- AgGaSr2 (Amm2, orthorhombic), (010) facet, 6.8 Å film: BLYP density of states within about 0.2 eV of the Fermi level 0.784 states/eV per atom
- Ga2Ru3V3 (R3m, rhombohedral), (11-20) facet, 8.4 Å film: DFT-HSE06 density of states within about 0.2 eV of the Fermi level 0.360 states/eV per atom
- LaCoSi3 (I4mm), (100) surface, 8.3 Å film: DFT-PBEsol density of states within about 0.2 eV of the Fermi level 0.527 states/eV per atom
- C2N3Sc8 (C2/m, monoclinic), (110) facet, 11.0 Å film: DFT-PBEsol density of states within about 0.2 eV of the Fermi level 0.799 states/eV per atom
- InIr2W (P4/mmm, tetragonal), (110) facet, 12.1 Å film: DFT-r2SCAN density of states within about 0.2 eV of the Fermi level 0.539 states/eV per atom
- GeSc (Pnma, orthorhombic), (001) facet, 10.8 Å film: MVS density of states within about 0.2 eV of the Fermi level 0.617 states/eV per atom
- Pt5Ta (C2/m, monoclinic), (110) facet, 14.1 Å film: DFT-PBEsol density of states within about 0.2 eV of the Fermi level 0.655 states/eV per atom
- Sr3Zn3Ga (P-1), (010) surface, 11.1 Å film: DFT-HSE06 density of states within about 0.2 eV of the Fermi level 0.577 states/eV per atom
- BiGePt2 (Pbcm, orthorhombic), (010) facet, 10.9 Å film: DFT-r2SCAN density of states within about 0.2 eV of the Fermi level 0.470 states/eV per atom
- AgLaMgSi2 (I-4m2, tetragonal): DFT-HSE06 density of states within about 0.2 eV of the Fermi level 0.356 states/eV per atom
- C4Ta2WZr, (11-20) thin film, about 8 Å thick: DFT-PBEsol density of states within about 0.2 eV of the Fermi level 0.462 states/eV per atom
- Ir5Ru4V4 (I4/m, tetragonal), (100) facet, 14.5 Å film: DFT-r2SCAN density of states within about 0.2 eV of the Fermi level 0.902 states/eV per atom